DFT results

Task: estimate the r²SCAN+rVV10 result for the 121Sb Mössbauer spectrum of Fe7Sb10O18Cl8 [P-1].
Answer: mean isomer shift δ with respect to InSb -4.13 mm/s

Q: What does r²SCAN give for the 121Sb Mössbauer spectrum of MnPd12Sb3 [P4/mmm]?
A: The mean isomer shift δ with respect to InSb is 0.51 mm/s.

Task: estimate the r²SCAN+rVV10 result for the 121Sb Mössbauer spectrum of SrSb2 [Cmm2].
Answer: mean isomer shift δ with respect to InSb -1.09 mm/s

Task: estimate the r²SCAN+rVV10 result for the 121Sb Mössbauer spectrum of Sn3Sb2Te [Fddd].
Answer: mean isomer shift δ with respect to InSb -1.04 mm/s

Q: What does r²SCAN give for the 121Sb Mössbauer spectrum of Hf2CoRhSb2 [Pm]?
A: The mean isomer shift δ with respect to InSb is 2.91 mm/s.

Q: What does r²SCAN+rVV10 give for the 121Sb Mössbauer spectrum of SrMgSb2 [Pnma]?
A: The mean isomer shift δ with respect to InSb is 0.00 mm/s.

Q: What does r²SCAN give for the 121Sb Mössbauer spectrum of Ni12ZnSb3 [P4/mmm]?
A: The mean isomer shift δ with respect to InSb is 2.95 mm/s.

Q: What does r²SCAN+rVV10 give for the 121Sb Mössbauer spectrum of BiSb11 [Cm]?
A: The mean isomer shift δ with respect to InSb is -2.61 mm/s.

Q: What does r²SCAN+rVV10 give for the 121Sb Mössbauer spectrum of Sb4O5Cl2 [P21/c]?
A: The mean isomer shift δ with respect to InSb is -5.04 mm/s.

Task: estimate the r²SCAN result for the 121Sb Mössbauer spectrum of FeCoSb4 [P2/m].
Answer: mean isomer shift δ with respect to InSb -0.37 mm/s

Q: What does r²SCAN+rVV10 give for the 121Sb Mössbauer spectrum of Ba3InSb3 [Pnma]?
A: The mean isomer shift δ with respect to InSb is 0.63 mm/s.

Task: estimate the r²SCAN result for the 121Sb Mössbauer spectrum of VSb3(PO4)6 [P1].
Answer: mean isomer shift δ with respect to InSb 9.75 mm/s